Simulation summary

We ran HSE06 on r2SCAN geometries on an O atom (bonded to 3 Ga at 1.91 to 1.95 Å) in amorphous Ga-Zn oxide (Ga:Zn = 5:1) (defect-free, quenched sample 1) (remark: such values missed their lab check; a learned potential made the glass; the sign means little, as η is near 1) and found that its electric quadrupole coupling constant C_Q of the O-17 nucleus is 3.76 MHz.
We ran scalar-relativistic Hartree-Fock on a free pair of neutral beryllium and chromium atoms (head-on impact, CM-frame energies, lowest electronic state obtained) (remark: not checked against measurements) and found that its r_min(E = 1000 eV) is 0.287 Å and its r_min(E = 3000 eV) is 0.1687 Å.
We ran GGA-PBEsol on (Ca, Ti)-codoped w-Al₀.₆₇Sc₀.₃₃N with Ca on 2.08% and Ti on 2.08% of cation sites (stress-free, Al₃₀Sc₁₆TiCaN₄₈ SQS supercell, one configuration) (remark: the same calculation in r2SCAN+rVV10 missed its lab check) and found that its basal-plane high-frequency permittivity ε∞,11, 3 ∥ c is 5.53 and its extraordinary component of the high-frequency dielectric tensor, E ∥ c is 5.86.
When substitutional F at the O site in a-InGaZnO with In:Ga:Zn = 1:3:2 (where the host O had one 1.85 Å bond to Ga and two bonds to In of 2.09 and 2.09 Å) is calculated with HSE06 (relaxed in HSE06) (remark: a learned potential made the glass; not checked against measurements; one site in one model), the energy of the oxygen vacancy filling reaction with half a molecule of F₂ (defect charge 0 unfilled and +1 filled, Fermi level at the conduction band minimum, negative if favoured) is -3.85 eV and the energy of the oxygen vacancy filling reaction with half a molecule of F₂ (defect charge +2 unfilled and +1 filled, Fermi level at the conduction band minimum, negative if favoured) is -4.10 eV.
We ran r2SCAN meta-GGA on Si (Fd-3m) with As on 1.56% of the Si sites (7.7×10²⁰ cm⁻³) (periodic array of neutral dopants, at the undoped r2SCAN lattice, no spin-orbit coupling) (remark: not checked against measurements) and found that its EF − EC is 0.224 eV.
We ran HSE06 ΔSCF on r2SCAN+rVV10 geometries on a surface Hf atom (bonded to 5 O, and to 2 F of the adsorbate; 0.4 Å below the adsorbate-free surface's top heavy atom) beside reacted XeF2 (split into Xe (on Hf) and 2 × F (on Hf)) on clean (1̄11)-oriented monoclinic HfO₂ surface (adsorbate coverage of 0.76 per nm²) (remark: its lab check passed, but had no case like this; other products may be lower; less sure for a transition metal in a compound) and found that its binding energy offset of the hafnium 4f7/2 photoemission peak from the substrate's own peak is 0.08 eV.
We ran r2SCAN meta-GGA on an O vacancy in A-type lanthanum oxide (4-fold La-coordinated O site, mean distance 2.39 Å, total magnetic moment 1 μB for q = -1 and 2 μB for q = -2, metastable configuration for q = -1) (remark: one charge is never the lowest (negative U); the spin is unsure; this method missed its lab check) and found that its ε(2-/1-) − Ev is 4.01 eV and its Ec − ε(2-/1-) is 0.22 eV.
When the reaction O-H* + Ru(EtCp)(dmpd) → O-Ru(EtCp)* + Hdmpd (Ru(EtCp)(dmpd) = (2,4-dimethylpentadienyl)(ethylcyclopentadienyl)ruthenium) at a full inhibitor layer of bis(dimethylamino)dimethylsilane (bound by SiMe2(NMe2)2 + H* → SiC4H12N* + C2H7N; 0.7 per nm²) on methyl-functionalized amorphous SiO₂ (model of SiOCH) with 2.8 Si-CH₃/nm² and 1.4 OH/nm² (surface cell area 1.45 nm²) is calculated with r2SCAN+rVV10 (remark: one patch of a glass that a learned potential made; the slab may have a lower form), the Bader net atomic charge of the reacting O at the saddle point is -1.43 e, the Bader net atomic charge of the reacting H at the saddle point is 0.47 e, the Bader net atomic charge of the reacting Ru at the saddle point is 0.81 e and the Bader net atomic charge of the reacting C at the saddle point is -0.17 e.
When an O atom (bonded to 1 In and 2 Ga at 1.81 to 2.16 Å) in amorphous indium gallium oxide with an atomic In:Ga ratio of 1:5 (defect-free, melt-quenched sample 1) is calculated with r2SCAN meta-GGA (remark: such values missed their lab check; a learned potential made the glass), the electric quadrupole coupling constant C_Q of the O-17 nucleus is 6.30 MHz and the asymmetry ηQ of the quadrupole coupling tensor is 0.62.
When the gas-phase dissociation Ta(O)H2 → TaH2 + O is calculated with ωB97M-V//ωB97X-D3(BJ) (remark: not checked against measurements; a ground state's spin is unsure), the bond strength (BDE, 0 K) is 8.40 eV.
We ran rev-vdW-DF2 on the reaction dmap* → CH3N(CH2)CH2CH(CH3)O* + H* on Ni-terminated δ-Ni2Si(100) (axes b < a < c) (dmap: 1-dimethylamino-2-propoxide) and found that its d(C–H) at the transition state for the bond being cleaved is 1.73 Å, its modulus of the imaginary harmonic frequency of the transition structure on a rigid slab is 840 cm⁻¹, its net charge on the adsorbate at the saddle point (Bader partitioning) is -0.94 e and its ΔZPE‡ (forward) is -0.17 eV.
When gaseous Ir(hfac)⁻ (anion of: (hexafluoroacetylacetonato)iridium) is calculated with ωB97M-V//ωB97X-D3(BJ) (remark: spin-contaminated), the ground-state multiplicity is 2.
We ran PBE0-D3(BJ)/SMD//B3LYP-D4 on the hydrolytic ring opening of the silicon nitride model cluster Si(OH)₂NH(SiH₂NH)₂ at the Si–N bond of Si(OH)₂-NH with H₃PO₄ assistance in aqueous solution (3 additional explicit water molecules, 1 M etchant, associative mechanism, second alternative to the lowest pathway found) (remark: this method missed its lab check; ωB97M-V's Si-N barriers are far below those from measured etch rates) and found that its Gibbs free energy barrier at 25 °C (largest rise from the reactants or any preceding minimum) is 45.7 kJ/mol.
When RuSb [Pnma, #62] (single-crystalline, (010) top surface, I ∥ [100], specularity parameter p = 0 at all surfaces) is calculated with r2SCAN + a Boltzmann size-effect model (remark: not checked against measurements; its bulk resistivity comes from a calculation that missed its lab check), the electrical resistivity at T = 295 K for a square cross-section interconnect line with 5 nm width is 136 μΩ·cm, the electrical resistivity at T = 295 K for a square cross-section interconnect line with 10 nm width is 116 μΩ·cm and the electrical resistivity at T = 295 K for a square cross-section interconnect line with 20 nm width is 106 μΩ·cm.
When a surface Si atom (bonded to 3 Co and Si, and to Mo of the adsorbate; 0.1 Å above the adsorbate-free surface's top heavy atom) beside intact adsorbed Mo(CO)6 on adsorbate-free CoSi₂(111) cut to expose an intact Si-Co-Si sandwich layer (adsorbate coverage of 0.91 per nm²) is calculated with PBEsol ΔSCF on r2SCAN+rVV10 geometries (remark: its lab check passed, but had no case like this; at best metastable, as a reacted form is lower), the Si 2p3/2 binding energy (referenced to the Fermi level, calibrated to one measured line) is 99.28 eV and the binding energy offset of the silicon 2p3/2 photoemission peak from the substrate's own peak is -0.30 eV.
We ran rev-vdW-DF2 on Hf3P [P42/n] and found that its V/N is 18.8 Å³ per atom.
When F adatom on Si-terminated PtSi(011) (b < a < c setting) is calculated with detailed balance with unit sticking on RPBE//rev-vdW-DF2 (remark: the same calculation in rev-vdW-DF2 missed its lab check on binding energies), the lg(k_des/s⁻¹) at T = 200 °C is -41.3, the lg(k_des/s⁻¹) at T = 300 °C is -31.5 and the lg(k_des/s⁻¹) at T = 400 °C is -24.7.
We ran ωB97M-V//ωB97X-D3(BJ) on gaseous CuCl(NH3) (name: amminechlorocopper) (remark: not checked against measurements; the double hybrid and the other functionals disagree) and found that its VIE is 8.95 eV and its adiabatic IE is 8.90 eV.
When Re on Sn's site in rutile SnO2 [P42/mnm] (charge +3) is calculated with r2SCAN meta-GGA, the 6-atom average of the O net atomic charge (Bader) at 1.9 Å from the defect center is -1.09 e, the 2-atom average of the Sn net atomic charge (Bader) at 3.2 Å from the defect center is 2.56 e, the 4-atom average of the O net atomic charge (Bader) at 3.6 Å from the defect center is -1.26 e and the 3-atom average of the O net atomic charge (Bader) at 3.7 Å from the defect center is -1.25 e.
When a Si atom (in Cl2HSi; bonded to H and 2 Cl, and to O of the surface) of reacted SiHCl3 (split into Cl2H2OSi (with OH from the slab, with no bond to the surface) and Cl (on Al)) on a-Al₂O₃ (7.2 OH/nm²) (adsorbate coverage of 0.90 per nm²) is calculated with r2SCAN on r2SCAN+rVV10 geometries (remark: one small patch, and a learned potential made the glass; the surface is metastable, as it has a lower form; other products may be lower), the ground-state QTAIM charge of Si is 2.91 e, the final-state partial charge on Si from Bader analysis, including the charge of the core hole is 2.44 e and the Bader electrons gained by the adsorbate upon core-hole creation (overestimates the charge transfer) is 0.25.
When a free pair of neutral silicon and palladium atoms (for the lowest state found, signed by the polarity of the palladium end) is calculated with scalar-relativistic r2SCAN, the dipole moment at a separation of 0.2 Å is 0.17 D, the dipole moment at a separation of 0.25 Å is -0.90 D, the dipole moment at a separation of 0.3 Å is -1.84 D, the dipole moment at a separation of 0.35 Å is -1.40 D, the dipole moment at a separation of 0.4 Å is -1.85 D and the dipole moment at a separation of 0.45 Å is -0.04 D.
We ran LAK on r2SCAN geometries on the 12 Ga atoms in amorphous gallium zinc oxide with an atomic Ga:Zn ratio of 1:5 (defect-free, melt-quenched sample 2) (remark: such values missed their lab check; a learned potential made the glass) and found that its average absolute nuclear quadrupole coupling constant C_Q of ⁷¹Ga across all sites is 17.9 MHz.
When wurtzite ZnO with Ca on 25% of the cation sites (stress-free, one quasi-random Zn36Ca12O48 cell, uniform polarization reversal through the layered hexagonal structure) is calculated with GGA-PBEsol (remark: the same calculation in r2SCAN+rVV10 missed its lab check; real films switch at far lower fields), the Ec,int from the path's maximum slope, forward direction is 12.9 MV/cm and the theoretical intrinsic coercivity from the steepest slope of the polarization-reversal path, backward is 11.4 MV/cm.
We ran r2SCAN-D4//ωB97X-D3(BJ) on the post-reaction complex in the gas-phase reaction of CH₃CH₂SH with Si(O)(OSiH₃)₃ to give CH₃CHSH and Si(OH)(OSiH₃)₃ (doublet; second reactant: a molecular model of a non-bridging oxygen, which is an Si-O radical; surface modeled: silica) (remark: not checked against measurements) and found that its ΔH_298 with respect to the isolated reactants is -149.3 kJ/mol.